First-principles data

- amorphous In-Ga-Zn-O (In:Ga:Zn = 2:1:1), In atom (bonded to 6 O; 3.76 Å from the defect) at interstitial H (charge +1; as a hydroxyl; nearest metals Zn at 2.5 Å, Ga at 2.5 Å, In at 2.6 Å, Ga at 2.7 Å and In at 2.8 Å): r²SCAN (remark: not checked against measurements; a learned potential made the glass; without the cell's charged background, about 0.2 eV higher per unit of positive charge; with the core hole its sign may differ) initial-state In 1s core-level binding energy shift relative to the In average in the defect-free film 0.13 eV, initial-state ΔBE(In 1s) vs. the same atom without the defect 0.04 eV
- amorphous In-Ga-Zn-O (In:Ga:Zn = 5:1:6), In atom (bonded to 5 O; 3.73 Å from the defect) at interstitial H (charge -1; as H on metal; nearest metals Zn at 1.7 Å, Zn at 1.7 Å, Ga at 2.8 Å, Zn at 3.0 Å and In at 3.1 Å): r²SCAN (remark: not checked against measurements; a learned potential made the glass; usually not the lowest form at this charge; without the cell's charged background, about 0.2 eV higher per unit of positive charge; with the core hole its sign may differ) initial-state In 1s core-level binding energy shift relative to the In average in the defect-free film 0.16 eV, initial-state ΔBE(In 1s) vs. the same atom without the defect 0.12 eV
- a-InGaZnO<sub>4</sub> (low density, 4.75 g/cc), In atom (bonded to 4 O; to 5 O without the defect; 2.17 Å from the defect) at an O vacancy (charge +2; the missing O was bonded to 1 In, 1 Ga and 1 Zn; nearest metals Zn at 1.9 Å, In at 2.2 Å, Ga at 2.5 Å, Ga at 3.2 Å and Ga at 3.3 Å): r²SCAN (remark: not checked against measurements; a learned potential made the glass; without the cell's charged background, about 0.2 eV higher per unit of positive charge; with the core hole its sign may differ) initial-state In 1s core-level binding energy shift relative to the In average in the defect-free film 0.24 eV, initial-state ΔBE(In 1s) vs. the same atom without the defect 0.95 eV
- amorphous In-Ga-Zn-O (In:Ga:Zn = 3:2:1), In atom (with a share of the trapped electrons; neighbours O at 2.10, 2.25, 2.27 and 2.29 Å; nearest metal Ga at 2.88 Å; 1.88 Å from the defect) at an O vacancy (charge 0; the missing O was bonded to 2 In and 2 Ga; nearest metals In at 1.9 Å, Ga at 2.2 Å, In at 2.3 Å, Ga at 2.4 Å and In at 2.9 Å): r²SCAN (remark: not checked against measurements; a learned potential made the glass; with the core hole its sign may differ) initial-state In 1s core-level binding energy shift relative to the In average in the defect-free film 0.05 eV, initial-state ΔBE(In 1s) vs. the same atom without the defect 0.18 eV